Simulation summary

At the r2SCAN+rVV10 level, HfO₂ in the antipolar orthorhombic phase, space group Pbca (No. 61) (-3% biaxial strain relative to the polar phase's (101) plane, lowest-energy orientation for this phase) shows an effective coordination number of Hf of 6.8, an average length of bonds to Hf of 2.113 Å, an effective coordination number of O of 3.4 and an average length of bonds to O of 2.111 Å.

At the LAK level, LiRhSn4 (I4/mcm) (r2SCAN structure) shows an areal ballistic conductance for transport normal to the (001) plane of 0.302 ×10¹⁵ S/m², an areal ballistic conductance for transport normal to the (100) plane of 0.137 ×10¹⁵ S/m², an areal ballistic conductance for transport normal to the (110) plane of 0.137 ×10¹⁵ S/m², an areal ballistic conductance for transport normal to the (101) plane of 0.213 ×10¹⁵ S/m² and an areal ballistic conductance for transport normal to the (111) plane of 0.191 ×10¹⁵ S/m².

According to RPBE, an adsorbed Si atom on C40 NbSi₂(101̄1) with Si termination (terminating atoms displaced, lowest energy found at the periodicity of the truncated bulk) (remark: the same calculation in r2SCAN missed its lab check on pure metals' adatoms; this form of the face wouldn't be stable in equilibrium) has an activation energy for migration along [010] of 0.46 eV.

According to r2SCAN + Boltzmann transport with a constant mean free path, B2 PdCu (Pm3̄m) (r2SCAN-relaxed structure) (remark: not checked against measurements) has a relative resistivity change in a transverse magnetic field (orbital effect, averaged over three axes, B times mean free path of 100 T nm) of 1.4 %, a relative resistivity change in a transverse magnetic field (orbital effect, averaged over three axes, B times mean free path of 1000 T nm) of 27 %, an orbital magnetoresistance with field parallel to current (average of three axes, B times mean free path = 100 T nm) of 0.65 % and an orbital magnetoresistance with field parallel to current (average of three axes, B times mean free path = 1000 T nm) of 8.4 %.